Computed values

crystal; case; functional; remark; isotropic ⁷⁵As hyperfine coupling a [MHz]; axial ⁷⁵As hyperfine coupling b (A∥ = a + 2b) [MHz]
cubic GaAs; complex formed by a gallium-site vacancy and a boron-on-gallium substitution (V_Ga–B_Ga), charge -1, spin 1, about Cs symmetry, nucleus: As with 1 B at 2.12 Å and 2 Ga at 2.50 Å, with the most spin; HSE06; "the isotropic part lacks core polarization; in a test radical the isotropic part was over 25% off the all-electron value"; 167; 67.9